Q: What does LAK on r²SCAN geometries give for crystalline BAs (F-43m) containing 6.25 C_B impurities per hundred B sites (2.3×10²¹ cm⁻³) (periodic charge-neutral doping, pristine r2SCAN lattice constants, SOC not included) (remark: the same calculation in HSE06 missed its lab check; the band is ill-defined at some k-points; the mass is rough, as the band is strongly mixed)?
A: The optical (conductivity) effective mass of electrons is 0.469 mₑ and the unscreened plasma energy ħω_p is 2.59 eV.